The bound P–vacancy pair, with the vacancy on the Si site, in MoSi₂ (moly disilicide) in #139 (P coordination: 5 Mo + 9 Si) was studied in r²SCAN+rVV10 on rescaled r²SCAN geometries (remark: not checked against measurements), where its binding energy of interstitial P to the vacancy (positive if they attract, without zero-point energy) equals 7.93 eV and its binding energy of interstitial P to the vacancy (positive if they attract, with zero-point energy from r2SCAN) equals 7.95 eV.